Calculated properties

HSE06 gives Zr2TiNbN4 (space group P4mm) a density of states within about 0.2 eV of the Fermi level of 0.320 states/eV per atom.
LDA predicts that a two-dimensional structure of Ni2Al2Se5 (space group P-3m1) (2-layer-thick film) (remark: not the ground state; doubtful) has a density of states within about 0.2 eV of the Fermi level of 0.396 states/eV per atom.
PBEsol gives La2RhPtP2 (space group P-6m2) a density of states within about 0.2 eV of the Fermi level of 0.352 states/eV per atom, a shear modulus (Hill average) of 44.65 GPa, a Young's modulus (Hill average) of 119.9 GPa, an elastic constant C11 of 218.1 GPa, an elastic constant C12 of 139.0 GPa and an elastic constant C13 of 75.71 GPa.
HSE12 predicts that the FeCo4Ni(11-20) surface (space group P3m1) (3.7 Å thick) (remark: doubtful: the cells may differ in a second way, such as a distortion that only some of them made, so their differences needn't come from the stated change) has a density of states within about 0.2 eV of the Fermi level of 0.141 states/eV per atom and a spin polarisation near the Fermi level of 41.56 %.
HSE06 gives nickel monotelluride (space group R3m) a density of states within about 0.2 eV of the Fermi level of 0.362 states/eV per atom.
HSE06 gives the RhPdZnAl(110) surface (space group P4mm) (8.5 Å thick) a density of states within about 0.2 eV of the Fermi level of 0.276 states/eV per atom.
LDA gives SrIr2Si2 (space group I4/mmm) a density of states within about 0.2 eV of the Fermi level of 0.274 states/eV per atom.
HSE06 predicts that CaMnFeGe2 (space group I-4m2) has a density of states within about 0.2 eV of the Fermi level of 0.275 states/eV per atom, a spin polarisation near the Fermi level of 22.12 % and a largest spin moment on one atom of 3.692 μB.
r²SCAN gives Ca3Ag2 (space group P4/mbm) a density of states within about 0.2 eV of the Fermi level of 0.735 states/eV per atom.
r²SCAN predicts that the LaYCu2(110) surface (space group Fm-3m) (9.9 Å thick) has a density of states within about 0.2 eV of the Fermi level of 0.868 states/eV per atom.
r²SCAN gives the (100) surface of MnAuZn2 (space group I-4m2) (6.0 Å film) a density of states within about 0.2 eV of the Fermi level of 0.472 states/eV per atom and a largest spin moment on one atom of 4.397 μB.
optB88-vdW gives a film, in (100) orientation, of Nb8V2Mo (ca. 8 Å thick, in the ordered crystal's own setting, outermost V sites occupied by W) (remark: doubtful) a density of states within about 0.2 eV of the Fermi level of 0.991 states/eV per atom.